GeSn2S6 (R-3, #148) | rVV10 | hole effective mass mh* harmonically averaged over directions: 0.758 m0 | Hill-averaged shear modulus GH: 21.35 GPa | Young's modulus (Voigt–Reuss–Hill average): 53.95 GPa | elastic modulus C11: 122.9 GPa | elastic modulus C12: 36.22 GPa